Calculated properties

| Crystal | System | Method | Remark | C_Q (e²qQ/h) of ⁶⁷Zn [MHz] | Quadrupole asymmetry parameter η |
|---|---|---|---|---|---|
| a-InGaZnO$_4$ | Zn atom (bonded to 4 O at 1.91 to 2.05 Å), defect-free, quenched sample 8 | r2SCAN meta-GGA | such values missed their lab check; a learned potential made the glass | 21.0 | 0.33 |